rev-vdW-DF2 run on splitting of SiH₃CH₃* into CH₃* and SiH₃* on the silicon-terminated (101̄2) face of NbSi₂ already carrying 16.9 adsorbed niobium atoms per square nanometer, 1.53 nm² cell (remark: this method missed its lab check on clean surfaces' barriers; the surface itself rearranges; the layer rearranges into a lower form than its reference; the layer is metastable; the clean surface was searched harder than the layer; only an estimate, as no saddle converged) finished: change in transition-state energy from the clean surface, with both energies relative to the gas = -2.18 eV
optB88-vdW//rev-vdW-DF2 run on the reaction Ir(C2H4)2(acac)* → Ir(C2H4)(acac)* + C2H4* on Ir(211) precovered with 1.6 acac per nm², 1.82 nm² cell, acac: acetylacetonate (remark: the same calculation in rev-vdW-DF2 missed its lab check on clean surfaces' barriers; the layer has a lower arrangement that the search missed; the barrier may be too high, as the path starts above the reactants' lowest state; the layer rearranges into a higher form than its reference, and a lower one may exist; the search may have missed a lower arrangement of the layer; DFT didn't follow the whole path; the clean surface's value is doubtful) finished: change in transition-state energy from the clean surface, with both energies relative to the gas = 0.99 eV
optB88-vdW//rev-vdW-DF2 run on the reaction CH3OH* → CH2OH* + H* on Rh(111) precovered with 11.9 F per nm², 1.01 nm² cell (remark: the same calculation in rev-vdW-DF2 missed its lab check on clean surfaces' barriers; the barrier may be too high, as the path starts above the reactants' lowest state; only an estimate, as no saddle converged; it binds differently on the clean surface) finished: change in transition-state energy from the clean surface, with both energies relative to the gas = 0.05 eV
rev-vdW-DF2 run on reaction MoO2(acac)2* → MoO2(acac)* + acac* on Mo(110) precovered with 9.1 NH per nm², 1.75 nm² cell, acac: acetylacetonate (remark: this method missed its lab check on clean surfaces' barriers; the layer has a lower arrangement that the search missed; the barrier may be too high, as the path starts above the reactants' lowest state; the layer rearranges into a higher form than its reference, and a lower one may exist; only an estimate, as no saddle converged) finished: change in transition-state energy from the clean surface, with both energies relative to the gas = 3.51 eV
RPBE//rev-vdW-DF2 run on reaction Ru(cyclo[CH2CHCHCHCHCH])* → Ru* + cyclo[CH2CHCHCHCHCH]* on Ru(0001) precovered with 3.9 CO per nm², 1.02 nm² cell (remark: the clean surface's value is doubtful; DFT didn't follow the whole path; it binds differently on the clean surface) finished: change in transition-state energy from the clean surface, with both energies relative to the gas = 0.63 eV
r2SCAN+rVV10//rev-vdW-DF2 run on surface reaction Si₂Cl₆* → SiCl₂SiCl₃* + Cl* on the (111) face of NiSi with mixed Ni–Si termination and 1.9 preadsorbed OCH(CH3)CH2N(CH3)2 per nm², 1.54 nm² cell, dmap: 1-dimethylamino-2-propoxide (remark: the same calculation in rev-vdW-DF2 missed its lab check on clean surfaces' barriers; the layer has a lower arrangement that the search missed; the saddle is mainly another motion than the bond's breaking; the clean surface's cell may differ in width) finished: change in transition-state energy from the clean surface, with both energies relative to the gas = 0.00 eV
r2SCAN+rVV10//rev-vdW-DF2 run on the reaction H2* + Cl* → HCl* + H* on Si-terminated NiSi2(111) precovered with 9.5 Cl per nm², 1.15 nm² cell (remark: the same calculation in rev-vdW-DF2 missed its lab check on clean surfaces' barriers; the barrier may be too high, as the path starts above the reactants' lowest state; the surface itself rearranges; the layer rearranges into a higher form than its reference, and a lower one may exist; DFT didn't follow the whole path) finished: change in transition-state energy from the clean surface, with both energies relative to the gas = 1.89 eV
optB88-vdW//rev-vdW-DF2 run on reaction Sc(Me-amd)Cp2* → Sc(CH3NC(CH3)NCH2)Cp2* + H* on Al/Sc-terminated Al3Sc(111) precovered with 6.9 CH3 per nm², 2.03 nm² cell, Me-amd: N,N'-dimethylacetamidinate (remark: the same calculation in rev-vdW-DF2 missed its lab check on clean surfaces' barriers; it binds differently on the clean surface) finished: change in transition-state energy from the clean surface, with both energies relative to the gas = 0.94 eV